First-principles data

DFT (PBEsol) gives cubic GeRu2Ti (Fm-3m) (sheared by +1.8% between the [110] and [001] axes) (remark: without LO-TO splitting) an ω_max(Γ) of 248 cm⁻¹.
HSE06 hybrid DFT predicts that orthorhombic Al2GaP3 (Immm) has a lowest zone-center optical phonon frequency (negative if imaginary) of 40.27 cm⁻¹.
PET-MAD-S 1.6 (machine-learned potential) gives tetragonal ordered GaP0.2As0.8 (I-4m2) a lowest zone-center optical phonon frequency (negative if imaginary) of 62.83 cm⁻¹.
HSE06+D3 predicts that rhombohedral S2Sc2Se (R-3m) has a computed Eg (direct) of 3.345 eV.
DFT (PBEsol) predicts that In4AlP5 (I-4m2) has a volume of 24 Å³/atom.
DFT (PBEsol) gives tetragonal ordered CdSe0.5Te0.5 (P-4m2) (ε_[001] = -2.25%, uniaxial) a strain energy per atom of 1.166 meV atom⁻¹ and a uniaxial normal stress (compression negative) of -0.511 GPa.
DFT-LDA predicts that tetragonal Ca3O4Pt (I4/mmm) (remark: doubtful: it includes the strain energy of another functional's geometry) has a ΔHf of -2.7 eV/atom.
DFT (PBEsol) gives tetragonal Ga2GeN4Zn (I-42m) (remark: without LO-TO splitting) an ω_max(Γ) of 713 cm⁻¹.
r2SCAN meta-GGA predicts that Mg2Cu3S4Te (R3m) (+1.5% uniaxial strain along [0001]) has a cell length a of 3.823 Å, a cell parameter along the c axis of 49.92 Å, a density of 3.903 g/cc, a mean nearest-neighbor separation of 2.348 Å, a shortest Te–X distance (X in the first shell) of 2.745 Å and a distance from Te to its farthest first-shell neighbor of 2.923 Å.
r2SCAN+rVV10 gives rhombohedral CuNiYZn (R3m) a ΔHf of -0.3 eV/atom.
HISS gives tetragonal AgCu5Si (P4/mmm) (remark: doubtful: it relaxed to a cell whose proportions differ from the given one's by over 8%) a density of states within about 0.2 eV of the Fermi energy of 0.216 states/eV per atom.
MACE-MPA-0 (machine-learned potential) predicts that cubic AsLi2Tl (Fm-3m) (remark: without LO-TO splitting) has an ω_max(Γ) of 254 cm⁻¹.